zinc tungstate (P21/c) | r2SCAN | slope of Eg versus pressure -24.0 meV/GPa | computed derivative of the band gap with respect to ln V 4.37 eV | computed derivative of the smallest direct gap with respect to ln V 4.37 eV | B 182 GPa [measured: ZnWO4 (wolframite, P2/c): bulk modulus 145 GPa]
Al2B12H12 (Fm-3) | r2SCAN | r²SCAN bandgap excluding SOC 3.54 eV
Ca4Pt2Au (R-3m) | r2SCAN | elastic tensor component C11 87.1 GPa | elastic tensor component C12 43.4 GPa | elastic tensor component C13 40.5 GPa | elastic tensor component C33 81.3 GPa | elastic tensor component C44 30.1 GPa | elastic tensor component C14 4.7 GPa
Bi3Ag25O18 (P-3) | r2SCAN | B/G 6.76 | compressional wave velocity 3.55 km s⁻¹ | shear wave velocity 1.25 km s⁻¹ | average sound speed v_avg 1.42 km s⁻¹ | ΘD 168 K | minimum lattice contribution to the thermal conductivity 0.53 W/mK
MoW2Nb3 (Imma) | r2SCAN | imaginary part of the interband dielectric function at 0.5 eV 51 | imaginary part of the interband dielectric function at 0.75 eV 31 | imaginary part of the interband dielectric function at 1 eV 26 | imaginary part of the interband dielectric function at 1.25 eV 25 | imaginary part of the interband dielectric function at 1.5 eV 27 | imaginary part of the interband dielectric function at 2 eV 18
Fe2YSi2B (P4/mmm) | r2SCAN | μ0M 0.48 T | Fermi-level spin polarization -32 %
Rh2Nb3Ta3 (R32) | r2SCAN | imaginary part of the interband dielectric function at 0.5 eV 98 | imaginary part of the interband dielectric function at 0.75 eV 76 | imaginary part of the interband dielectric function at 1 eV 56 | imaginary part of the interband dielectric function at 1.25 eV 50 | imaginary part of the interband dielectric function at 1.5 eV 51 | imaginary part of the interband dielectric function at 2 eV 36
Be2YbSi2 (P4/nmm) | r2SCAN | reflectivity at 450 nm 45 % | reflectivity at 550 nm 49 % | reflectivity at 633 nm 54 % | reflectivity at 650 nm 54 %
C17H13F4NO (P-1) | r2SCAN+rVV10 | effective hole mass parallel to a 3.6 m_0
Ga3CuNi5 (P63/mcm) | r2SCAN | imaginary part of the interband dielectric function at 3 eV 9.3 | imaginary part of the interband dielectric function at 5 eV 8.7
Cd3O2S (Cc) | r2SCAN shifted to the HSE06 gap | refractive index in the long-wavelength limit 2.36 | high-frequency dielectric constant 5.55 | real part of the complex refractive index at 589 nm 2.33 | long-wavelength refractive-index anisotropy 0.025 | Δn(589 nm) 0.104 | photon energy at which the direct absorption coefficient reaches 1 μm⁻¹ 1.19 eV
Ir6WV3 (P21/m) | r2SCAN | computed energy gap 0.00 eV